When Ge5SiN8 in F-43m, cubic (+1% strain applied along the [001] axis) is calculated with DFT (PBE), the crystal density is 5.982 g cm⁻³, the average nearest-neighbor distance ⟨d_NN⟩ is 1.901 Å, the shortest Si nearest-neighbour distance is 1.831 Å, the maximum distance from Si to its first-shell neighbors is 1.831 Å and the average Poisson strain is -0.283 %. We ran DFT (PBEsol) on InAl2N3 in Cmc21, orthorhombic (+0.75% strain applied along the [001] axis) and found that its conduction-band effective mass is 0.23 m₀. We ran DFT (PBEsol) on Na2LiS3 in Amm2, orthorhombic ((001) biaxial strain, ε = +1%) and found that its V/N is 20.3 Å³ per atom. We ran PET-OMAD-S (machine-learned potential) on PdAu2In3 in Cmmm (-1% biaxial strain in the (100) plane) (remark: doubtful: it relaxed to a cell whose proportions differ from the given one's by over 8%) and found that its strain energy E_s is 1.407 meV/atom and its average in-plane stress (σ_xx + σ_yy)/2 (tensile > 0) is -1.100 GPa.